DFT results

Hf5ZrC3N3 (Amm2), neutral C-on-N antisite (next to 5 Hf and 1 Zr), 24-atom cell, from the pure elements by r²SCAN+SOC (remark: doubtful: it includes the strain energy of another functional's geometry) → ΔE_f 1.4 eV
AuPd3La2P4 (#115), neutral antisite P on the Au sublattice, 40-atom supercell, elemental reference states by vdW-DF3-opt2 (remark: doubtful: it includes the strain energy of another functional's geometry) → ΔE_f 1.0 eV
Au2Ti3Zr3 (#25), neutral Zr monovacancy (site 2 of 2), 32-atom supercell, elemental reference states by r²SCAN+D3(BJ)+SOC (remark: doubtful: it includes the strain energy of another functional's geometry) → ΔE_f 2.3 eV
CuCoCr4S8 (F-43m), neutral S vacancy (next to 3 Cr and 1 Cu), 28-atom cell, from the pure elements by r2SCAN meta-GGA → ΔE_f 2.4 eV
Bi2Ba4O (#11), neutral Ba monovacancy (site 2 of 3), 28-atom supercell, elemental reference states by DFT (PBEsol) (remark: doubtful: the cell, or its vacuum, may be too small for this result) → ΔE_f 3.2 eV
NiSr4O6 (#167), neutral Sr monovacancy (6-fold site), 44-atom supercell, elemental reference states by HSE06 hybrid DFT (remark: doubtful: it includes the strain energy of another functional's geometry) → ΔE_f 8.4 eV
Zr5TaSi4 (P4/m), neutral H interstitial, 30-atom cell, from the pure elements by DFT (PBEsol) → ΔE_f -1.0 eV
BiSb5Te9 (#156), neutral antisite Bi on the Sb sublattice (site 1 of 5), 45-atom supercell, elemental reference states by DFT-LDA (remark: doubtful: it includes the strain energy of another functional's geometry) → ΔE_f -0.2 eV